With r2SCAN+rVV10, we obtain for MoCl5 adsorbed on a full inhibitor layer of acetylacetone (enol) (bound by Hacac + OH* → C5H7O2* + H2O; 3.6 per nm²), less one molecule per cell, on a-Al₂O₃ (7.2 OH/nm²) (simulation cell cross-section 1.11 nm²) (remark: a better pose may have been missed; one patch of a glass that a learned potential made; the adsorbed precursor has a lower state, perhaps behind a barrier; the slab has a lower form) a nearest-neighbour distance from the molecule's Cl to inhibitor H of 2.77 Å, a height of the precursor's Mo relative to the undisturbed layer's topmost non-H atom of 0.2 Å and a net Bader charge of the adsorbed molecule of -0.25 e. With r2SCAN+rVV10, we obtain for WCl5 adsorbed on a full inhibitor layer of acetic acid (bound by AcOH → C2H3O2* + ½ H2; 7.4 per nm²), less one molecule per cell, on bare W(110) (1.48 nm² cell) (remark: the adsorbed precursor is ionized, so this holds only at about one per cell) a nearest-neighbour distance from the molecule's Cl to inhibitor H of 2.73 Å, a height of the precursor's W relative to the undisturbed layer's topmost non-H atom of 3.5 Å and a net Bader charge of the adsorbed molecule of -0.70 e.